First-principles data

[r2SCAN] monoclinic Rb₂Tl₂PdO₆ (C2/m), temp. 300 K: lattice thermal conductivity (kL) = 2.8 W m⁻¹ K⁻¹, lattice thermal conductivity without isotope scattering = 2.8 W m⁻¹ K⁻¹, κL at 100 nm grain size = 2.0 W m⁻¹ K⁻¹, lattice thermal diffusivity = 1.4 mm²/s, isochoric heat capacity per unit volume = 2.07 MJ/(m³ K), heat-capacity-weighted anharmonic phonon linewidth as a percentage of frequency = 2.3
[r2SCAN] cubic ZrIrBi (F4̄3m), temp. 300 K: lattice thermal conductivity (kL) = 13 W m⁻¹ K⁻¹, lattice thermal conductivity without isotope scattering = 13 W m⁻¹ K⁻¹, κL at 100 nm grain size = 6.5 W m⁻¹ K⁻¹, lattice thermal diffusivity = 7.0 mm²/s, isochoric heat capacity per unit volume = 1.78 MJ/(m³ K), heat-capacity-weighted anharmonic phonon linewidth as a percentage of frequency = 0.48
[r2SCAN] rhombohedral B4C (R-3m), at 600 K: lattice thermal conductivity (kL) = 58 W m⁻¹ K⁻¹, lattice thermal conductivity without isotope scattering = 63 W m⁻¹ K⁻¹, κL at 100 nm grain size = 32 W m⁻¹ K⁻¹, lattice thermal diffusivity = 14 mm²/s, isochoric heat capacity per unit volume = 4.28 MJ/(m³ K), heat-capacity-weighted anharmonic phonon linewidth as a percentage of frequency = 0.43
[r2SCAN] tetragonal DyPS₄ (I4₁/acd), temp. 300 K: lattice thermal conductivity along the a axis = 1.5 W m⁻¹ K⁻¹, lattice contribution to the b-axis thermal conductivity = 1.5 W m⁻¹ K⁻¹, κL,c = 1.6 W m⁻¹ K⁻¹
[r2SCAN] monoclinic KSmP₄O₁₂ (C2/c), temp. 300 K: lattice thermal conductivity (kL) = 1.1 W m⁻¹ K⁻¹, lattice thermal conductivity without isotope scattering = 1.1 W m⁻¹ K⁻¹, κL at 100 nm grain size = 1.1 W m⁻¹ K⁻¹, lattice thermal diffusivity = 0.57 mm²/s, isochoric heat capacity per unit volume = 2.00 MJ/(m³ K), heat-capacity-weighted anharmonic phonon linewidth as a percentage of frequency = 4.4
[r2SCAN] B19 MoPt, temp. 600 K (remark: metallic, and in good metals electrons carry most of the heat; by r2SCAN, their part is 41 W/(m K) at 300 K; the lattice part leaves out scattering by electrons, so may be too high): lattice thermal conductivity along the a axis = 5.3 W m⁻¹ K⁻¹, lattice contribution to the b-axis thermal conductivity = 13 W m⁻¹ K⁻¹, κL,c = 4.1 W m⁻¹ K⁻¹
[r2SCAN+rVV10] Ag2SnTe3 (Cmc21), at 300 K: lattice thermal conductivity along the a axis = 0.64 W m⁻¹ K⁻¹, lattice contribution to the b-axis thermal conductivity = 0.55 W m⁻¹ K⁻¹, κL,c = 0.67 W m⁻¹ K⁻¹
[r2SCAN] beta-ruthenium tetraphosphide (P1̄), temp. 600 K: lattice thermal conductivity (kL) = 13 W m⁻¹ K⁻¹, lattice thermal conductivity without isotope scattering = 13 W m⁻¹ K⁻¹, κL at 100 nm grain size = 7.9 W m⁻¹ K⁻¹, lattice thermal diffusivity = 5.1 mm²/s, isochoric heat capacity per unit volume = 2.51 MJ/(m³ K), heat-capacity-weighted anharmonic phonon linewidth as a percentage of frequency = 0.79
[r2SCAN] monoclinic Zn₄MnOS₄ (Cm), temp. 600 K: lattice thermal conductivity along the a axis = 5.2 W m⁻¹ K⁻¹, lattice contribution to the b-axis thermal conductivity = 4.8 W m⁻¹ K⁻¹, κL,c = 4.8 W m⁻¹ K⁻¹
[r2SCAN] π-erbium borate, temp. 600 K: lattice thermal conductivity along the a axis = 2.8 W m⁻¹ K⁻¹, lattice contribution to the b-axis thermal conductivity = 2.8 W m⁻¹ K⁻¹, κL,c = 3.5 W m⁻¹ K⁻¹
[r2SCAN+U] monoclinic Cu₂Mn₃O₈ (C2/m), temp. 300 K: lattice thermal conductivity (kL) = 14 W m⁻¹ K⁻¹, lattice thermal conductivity without isotope scattering = 15 W m⁻¹ K⁻¹, κL at 100 nm grain size = 8.1 W m⁻¹ K⁻¹, lattice thermal diffusivity = 4.9 mm²/s, isochoric heat capacity per unit volume = 2.98 MJ/(m³ K), heat-capacity-weighted anharmonic phonon linewidth as a percentage of frequency = 1.1
[r2SCAN] monoclinic indium metaphosphate (Cc), temp. 300 K: lattice thermal conductivity (kL) = 1.6 W m⁻¹ K⁻¹, lattice thermal conductivity without isotope scattering = 1.6 W m⁻¹ K⁻¹, κL at 100 nm grain size = 1.3 W m⁻¹ K⁻¹, lattice thermal diffusivity = 0.82 mm²/s, isochoric heat capacity per unit volume = 1.95 MJ/(m³ K), heat-capacity-weighted anharmonic phonon linewidth as a percentage of frequency = 3.2